DFT results

r2SCAN run on GaRuO4 [P2/c] finished: magnetic moment per atom = 0.00 μB/atom
r2SCAN run on tetragonal GdSb2O4I [P4/mmm] finished: magnetic moment per atom = 0.00 μB/atom
HSE06+D3 run on rhombohedral TiLi2Br6 [R-3] finished: magnetic moment per atom = 0.00 μB/atom
r2SCAN run on orthorhombic VAgK2S4 [Fddd] finished: magnetic moment per atom = 0.00 μB/atom
HSE06+D3 run on tetragonal Hg2GeSe4 [I-4] finished: magnetic moment per atom = 0.00 μB/atom
r²SCAN+rVV10 run on Sc4BSe3 [R-3m] (remark: the magnetic order is undecided) finished: magnetic moment per atom = 0.01 μB/atom
r²SCAN+rVV10 run on rhombohedral Bi2PbS4 [R-3m] finished: magnetic moment per atom = 0.00 μB/atom
r²SCANh run on Ag2InGaTe4 [I-4] finished: magnetic moment per atom = 0.00 μB/atom
r2SCAN run on tetragonal Th2LiSi2 [P4/mbm] finished: magnetic moment per atom = 0.00 μB/atom
r²SCAN+rVV10 run on Sc5Hf5Ge6 [Amm2] finished: magnetic moment per atom = 0.00 μB/atom
r2SCAN run on orthorhombic WHfN2 [Pnma] finished: magnetic moment per atom = 0.00 μB/atom
r2SCAN run on monoclinic InAu11Ba [C2/m] finished: magnetic moment per atom = 0.00 μB/atom
HSE06 run on triclinic Nb2Li6O7 [P-1] finished: magnetic moment per atom = 0.00 μB/atom
r²SCAN+U run on VLiSi2O6 clinopyroxene [C2/c] finished: magnetic moment per atom = 0.00 μB/atom
r2SCAN run on Bi8NiSi7O28 [P1] finished: magnetic moment per atom = 0.00 μB/atom
r²SCAN+rVV10 run on dry ice (CO2) finished: magnetic moment per atom = 0.00 μB/atom